Calculated properties

Compound	Space group	System	Method	Remark	Result
hexagonal CaCu₅	#191	(101̄0) face, slab: large	r²SCAN	-	H₂O adsorption energy (r2SCAN) -0.86 eV; NH₃ adsorption energy (r2SCAN) -0.77 eV; H₂O adsorption energy minus NH₃ adsorption energy with the r2SCAN meta-GGA functional -0.090 eV
Pt5Ag10Sn	R-3m	(0001) surface, slab: large	r²SCAN	-	H₂O adsorption energy (r2SCAN) -0.45 eV; NH₃ adsorption energy (r2SCAN) -0.77 eV; H₂O adsorption energy minus NH₃ adsorption energy with the r2SCAN meta-GGA functional 0.32 eV
orthorhombic MoReIr₂	#25	(100) face, slab: large	r²SCAN	-	H₂O adsorption energy (r2SCAN) -0.79 eV; NH₃ adsorption energy (r2SCAN) -1.22 eV; H₂O adsorption energy minus NH₃ adsorption energy with the r2SCAN meta-GGA functional 0.42 eV
trigonal Pt₂CuSi₂	#164	(0001) face, slab: large	r²SCAN	-	H₂O adsorption energy (r2SCAN) -0.47 eV
monoclinic NiPt	#6	(001) face, slab: large	r²SCAN	-	H₂O adsorption energy (r2SCAN) -0.29 eV
tetragonal Cu₁₇AlP₉	#119	(301) face, slab: large	r²SCAN	-	H₂O adsorption energy (r2SCAN) -0.97 eV; NH₃ adsorption energy (r2SCAN) -1.43 eV; H₂O adsorption energy minus NH₃ adsorption energy with the r2SCAN meta-GGA functional 0.46 eV
monoclinic Cu₆PtO₈	#10	(102) face, slab: large	r²SCAN	-	H₂O adsorption energy (r2SCAN) -1.44 eV; NH₃ adsorption energy (r2SCAN) -2.15 eV; H₂O adsorption energy minus NH₃ adsorption energy with the r2SCAN meta-GGA functional 0.71 eV
CoPd	Cmcm	(111) surface	r²SCAN	-	H₂O adsorption energy (r2SCAN) -0.61 eV; NH₃ adsorption energy (r2SCAN) -0.98 eV; H₂O adsorption energy minus NH₃ adsorption energy with the r2SCAN meta-GGA functional 0.37 eV
orthorhombic ordered IrGe₀.₅Si₀.₅	#31	(101) face, slab: large	r²SCAN	-	H₂O adsorption energy (r2SCAN) -0.67 eV; NH₃ adsorption energy (r2SCAN) -1.15 eV; H₂O adsorption energy minus NH₃ adsorption energy with the r2SCAN meta-GGA functional 0.48 eV
cubic Ti₃Cu₂O	#213	(110) face	r²SCAN	-	H₂O adsorption energy (r2SCAN) -1.16 eV; NH₃ adsorption energy (r2SCAN) -1.24 eV; H₂O adsorption energy minus NH₃ adsorption energy with the r2SCAN meta-GGA functional 0.090 eV
L11 PtCu	R-3m	(01-12) surface, slab: large	r²SCAN	-	H₂O adsorption energy (r2SCAN) -0.36 eV
orthorhombic Ni₂Ir	#63	(100) face, slab: large	r²SCAN	-	H₂O adsorption energy (r2SCAN) -0.70 eV; NH₃ adsorption energy (r2SCAN) -1.00 eV; H₂O adsorption energy minus NH₃ adsorption energy with the r2SCAN meta-GGA functional 0.29 eV
orthorhombic AgCu₂PtO₄	#58	(011) face, slab: large	r²SCAN	-	H₂O adsorption energy (r2SCAN) -0.73 eV; NH₃ adsorption energy (r2SCAN) -1.01 eV; H₂O adsorption energy minus NH₃ adsorption energy with the r2SCAN meta-GGA functional 0.28 eV
tetragonal Co₄Pt₂₀SiP₃	#123	(001) face, slab: large	r²SCAN	-	H₂O adsorption energy (r2SCAN) -0.46 eV
orthorhombic IrCuB	#43	slab: large	r²SCAN	−0.61 eV on another face	H₂O adsorption energy (r2SCAN) -0.94 eV
monoclinic FeCo₃B₄	#6	(012) face	r²SCAN	-	H₂O adsorption energy (r2SCAN) -0.67 eV; NH₃ adsorption energy (r2SCAN) -1.05 eV; H₂O adsorption energy minus NH₃ adsorption energy with the r2SCAN meta-GGA functional 0.39 eV
K2ZnSnO4	I-4	(100) surface	r²SCAN	-	H₂O adsorption energy (r2SCAN) -0.97 eV
Ti2MoReRh2C3	P63mc	(0001) surface, slab: large	r²SCAN	-	H₂O adsorption energy (r2SCAN) -0.60 eV; NH₃ adsorption energy (r2SCAN) -1.12 eV; H₂O adsorption energy minus NH₃ adsorption energy with the r2SCAN meta-GGA functional 0.52 eV
monoclinic Ni₂₆Pt₄Au₂GaGe₃₀B	#6	(011) face, slab: large	r²SCAN	-	H₂O adsorption energy (r2SCAN) -0.67 eV; NH₃ adsorption energy (r2SCAN) -1.10 eV; H₂O adsorption energy minus NH₃ adsorption energy with the r2SCAN meta-GGA functional 0.43 eV
Rh2AgSn	Fm-3m	(110) surface, slab: large	r²SCAN	-	H₂O adsorption energy (r2SCAN) -0.40 eV; NH₃ adsorption energy (r2SCAN) -0.85 eV; H₂O adsorption energy minus NH₃ adsorption energy with the r2SCAN meta-GGA functional 0.45 eV
CoIr	Pmma	(100) surface, slab: large	r²SCAN	-	H₂O adsorption energy (r2SCAN) -0.44 eV; NH₃ adsorption energy (r2SCAN) -0.97 eV; H₂O adsorption energy minus NH₃ adsorption energy with the r2SCAN meta-GGA functional 0.54 eV
trigonal Ir₃Ge₂	#164	(011̄2) face, slab: large	r²SCAN	-	H₂O adsorption energy (r2SCAN) -0.35 eV; NH₃ adsorption energy (r2SCAN) -0.94 eV; H₂O adsorption energy minus NH₃ adsorption energy with the r2SCAN meta-GGA functional 0.59 eV
NiCu17P9	I-4m2	(301) surface, slab: large	r²SCAN	-	H₂O adsorption energy (r2SCAN) -0.46 eV; NH₃ adsorption energy (r2SCAN) -0.86 eV; H₂O adsorption energy minus NH₃ adsorption energy with the r2SCAN meta-GGA functional 0.40 eV
orthorhombic ZnNi₄O₆	#63	(001) face	r²SCAN	-	H₂O adsorption energy (r2SCAN) -1.36 eV; NH₃ adsorption energy (r2SCAN) -1.43 eV; H₂O adsorption energy minus NH₃ adsorption energy with the r2SCAN meta-GGA functional 0.070 eV
W2ReSi	P4/nmm	(001) surface, slab: large	r²SCAN	-	H₂O adsorption energy (r2SCAN) -0.57 eV
Ni16Pt16Ge6Si24BAs	P1	(001) surface, slab: large	r²SCAN	-	H₂O adsorption energy (r2SCAN) -0.38 eV; NH₃ adsorption energy (r2SCAN) -1.10 eV; H₂O adsorption energy minus NH₃ adsorption energy with the r2SCAN meta-GGA functional 0.71 eV
rhombohedral Ti₂Cu₂P₃	#166	(0001) face, slab: large	r²SCAN	-	H₂O adsorption energy (r2SCAN) -0.43 eV
tetragonal ScZr₄N₅	#87	(001) face, slab: large	r²SCAN	-	H₂O adsorption energy (r2SCAN) -0.63 eV
orthorhombic Cu₃Pt₃Ru₄Ir₂O₂₄	#71	(010) face, slab: large	r²SCAN	-	H₂O adsorption energy (r2SCAN) -1.43 eV; NH₃ adsorption energy (r2SCAN) -2.27 eV; H₂O adsorption energy minus NH₃ adsorption energy with the r2SCAN meta-GGA functional 0.84 eV
IrPt	R-3m	(0001) surface	r²SCAN	-	H₂O adsorption energy (r2SCAN) -0.32 eV
cubic Co₈N	#225	(111) face	r²SCAN	-	H₂O adsorption energy (r2SCAN) -0.73 eV; NH₃ adsorption energy (r2SCAN) -1.05 eV; H₂O adsorption energy minus NH₃ adsorption energy with the r2SCAN meta-GGA functional 0.32 eV
Ni15Ir8B6	Fm-3m	(111) surface, slab: large	r²SCAN	-	H₂O adsorption energy (r2SCAN) -0.77 eV